Calculated properties

compound & symmetry & theory & remark & formation energy [eV per atom] \\
\hline
Co$_{2}$TiSi$_{2}$ & #139 & LDA & - & -0.74 \\
YBO$_{2}$S & #36 & AM05 & - & -2.63 \\
Ba$_{5}$SeS$_{3}$Te & #8 & PBEsol & - & -2.04 \\
Ca$_{3}$Mg$_{3}$Zn$_{2}$ & #189 & r2SCAN & - & -0.12 \\
ZrMoGeS$_{6}$ & #156 & HSE06 & doubtful: it includes the strain energy of another functional's geometry & -0.75 \\
Ag$_{2}$ZnSiTe$_{4}$ & #82 & LDA & - & -0.12 \\
InGa2S2 & R3m & PET-OMat-S (machine-learned potential) & - & -0.34 \\
In4Ga3P2As5 & R3m & PBEsol & - & -0.21 \\
HfSi$_{7}$ & #225 & OFR2 & - & 0.30 \\
CaMo$_{2}$O$_{4}$ & #141 & LDA & doubtful: it includes the strain energy of another functional's geometry & -2.20 \\
TiSn$_{2}$ & #139 & r2SCAN & - & -0.08 \\
Ba2HfPdO6 & Fm-3m & r2SCAN & - & -2.71 \\
Rb$_{2}$V$_{2}$Br$_{5}$Cl & #38 & WC & not the ground state; doubtful: it includes the strain energy of another functional's geometry & -1.36 \\
BaAsO$_{3}$ & #160 & r2SCAN & - & -2.00 \\
GaVO$_{4}$ & #12 & r2SCAN+D3(BJ) & - & -2.31 \\
Rb$_{2}$ScInBr$_{6}$ & #148 & r2SCAN+D3(BJ)-ATM+SOC & - & -1.91 \\
NbReS$_{3}$Se & #156 & LDA & doubtful: it includes the strain energy of another functional's geometry & -0.76 \\
TiSiC$_{2}$ & #115 & r2SCAN & - & -0.27 \\
LiCuGa$_{2}$Se$_{4}$ & #121 & PET-OMat-S (machine-learned potential) & - & -0.68 \\
Hf$_{3}$Al$_{5}$B & #155 & OFR2 & - & -0.23 \\
K5H4F & R-3m & HSE06 & doubtful: it includes the strain energy of another functional's geometry & -0.73 \\
ZrSn3TeSe7 & Pm & r2SCAN+rVV10 & - & -0.63 \\
In2Ga2AlSb5 & R3m & LDA & - & -0.12 \\
BaPtSe & #194 & LDA & doubtful: it includes the strain energy of another functional's geometry & -1.15 \\
Sb$_{3}$GaSe$_{3}$STe$_{2}$ & #8 & r2SCAN+D3(BJ) & - & -0.29 \\
TaTiMo10 & C2/m & HSE06 & - & -0.11 \\
PbSn2SSe2 & P-3m1 & PET-MAD-S 1.6 (machine-learned potential) & - & -0.50 \\
YSc3In2N6 & P3m1 & LDA & - & -1.54 \\
ordered AlP$_{0.5}$Sb$_{0.5}$ & #31 & PBEsol & - & -0.29 \\
K3TaSe3S & Cm & PBEsol & - & -1.10 \\
CoNi$_{3}$Ga$_{4}$Ge$_{4}$ & #121 & LDA & doubtful: it includes the strain energy of another functional's geometry & -0.25 \\
antiperovskite Mn3HgN & Pm-3m & r2SCAN & not the ground state & -0.33 \\